At the r2SCAN level, LaMnAsSe (Pmmn) shows a volume of 25.3 A^3/atom.
At the r2SCAN level, Li₆NbPS₈ (F4̄3m) shows a volume of 27.3 A^3/atom.
According to HSE06, VReCl₆ (P3̄1m) has a volume of 31.4 A^3/atom.
At the r2SCAN+D4 level, SbPO₂F₄ (C2) shows a volume of 15.0 A^3/atom.
According to r2SCAN, Rh4BeAl3 (I4/mmm) has a volume of 12.6 A^3/atom.
According to r2SCAN, CaRe₂O₆ (P2₁/c) has a volume of 11.8 A^3/atom.
At the r2SCAN level, K2IrClF5 (Cmcm) shows a volume of 18.4 A^3/atom.
At the r2SCAN+rVV10 level, SrHgTe₂ (C2/m) shows a volume of 36.2 A^3/atom.
At the r2SCAN+U level, CoMnO₄ (C2/c) shows a volume of 10.6 A^3/atom.
According to r2SCAN, Pa₂Au₂In (P4/mbm) has a volume of 24.3 A^3/atom.
According to r2SCAN, Mn₂Fe₆O₁₁ (C2/m) has a volume of 10.8 A^3/atom.
At the PBE level, CdAl2SeS3 (R-3m) shows a volume of 20.7 A^3/atom.